Simulation summary

1. a-InGaZnO (In:Ga:Zn = 1:3:2), Ga atom (neighbours O at 1.78, 1.81 and 1.83 Å; nearest metal In at 2.95 Å; 3.72 Å from the defect) at an O vacancy holding one H (charge 0; as H on metal; the missing O was bonded to 1 In, 1 Ga and 1 Zn; nearest metals Zn at 1.9 Å, In at 2.2 Å, Ga at 2.9 Å, Zn at 3.3 Å and Zn at 3.7 Å): LAK on r²SCAN geometries (remark: a learned potential made the glass; this form is never the stable one in HSE06) s-projected atomic spin population (PAW sphere) 0.029 electrons, spin-up minus spin-down p occupancy of the atom's PAW sphere 0.065 electrons, atomic d spin population ρ$_d$ within the PAW radius 0.017 electrons
2. amorphous In-Ga-Zn oxide (In:Ga:Zn = 1:1:2), H atom (neighbours In at 2.19 Å (which has 5 O); nearest O at 2.55 and 2.68 Å; H at 0.787 Å) at an O vacancy holding two H (charge +1; as H2; the missing O was bonded to 2 In and 2 Zn; nearest metals In at 2.1 Å, Zn at 2.3 Å, In at 2.6 Å, Zn at 3.0 Å and Ga at 3.4 Å): HSE06 on r²SCAN geometries (remark: a learned potential made the glass; it may ionize in a larger cell; this form is never the stable one in HSE06) s-projected atomic spin population (PAW sphere) -0.005 electrons
3. amorphous oxide of In and Zn in the atomic ratio 2:1, Zn atom (neighbours O at 1.95, 1.96 and 2.00 Å; H at 1.73 Å; nearest metal Zn at 3.04 Å; 1.73 Å from the defect) at an O vacancy holding two H (charge +1; as two H on metals; the missing O was bonded to 2 In and 2 Zn; nearest metals Zn at 2.1 Å, In at 2.3 Å, In at 2.5 Å, In at 3.0 Å and Zn at 3.3 Å): HSE06 on r²SCAN geometries (remark: a learned potential made the glass; the structure isn't a minimum in HSE06; this form is never the stable one in HSE06) s-projected atomic spin population (PAW sphere) -0.002 electrons, spin-up minus spin-down p occupancy of the atom's PAW sphere 0.009 electrons, atomic d spin population ρ$_d$ within the PAW radius 0.022 electrons
4. amorphous In-Ga-Zn oxide (In:Ga:Zn = 1:2:1), In atom (neighbours O at 2.09, 2.13, 2.15, 2.21, 2.28 and 2.41 Å; nearest metal Ga at 3.15 Å; 5.06 Å from the defect) at an O vacancy (charge +1; the missing O was bonded to 2 Ga and 1 Zn; nearest metals Ga at 1.7 Å, Zn at 2.0 Å, Ga at 2.6 Å, Zn at 3.4 Å and Ga at 3.5 Å): HSE06 on r²SCAN geometries (remark: a learned potential made the glass; this form is never the stable one in HSE06) s-projected atomic spin population (PAW sphere) 0.001 electrons, spin-up minus spin-down p occupancy of the atom's PAW sphere 0.001 electrons, atomic d spin population ρ$_d$ within the PAW radius 0.001 electrons